Computed values

1. rhombohedral Cd4Hg3S6Se (space group R3m): Stillinger-Weber (force field) compression modulus 62 GPa
2. CsLuTeSe (space group R3m): PBEsol compression modulus 35 GPa
3. rhombohedral LiYSSe (space group R3m): PBEsol compression modulus 48 GPa
4. orthorhombic Li2InCl3 (space group Immm): PET-MAD-S 1.6 (machine-learned potential) compression modulus 27 GPa
5. monoclinic ordered PbS0.75Se0.25 (space group C2/m): PBEsol compression modulus 58 GPa
6. BaSnHgO2Cl2 (space group Cm): PBEsol compression modulus 33 GPa
7. rhombohedral Li2HfWO6 (space group R-3): PBEsol compression modulus 140 GPa
8. Pb3HgSeTe3 (space group Amm2): PBEsol compression modulus 31 GPa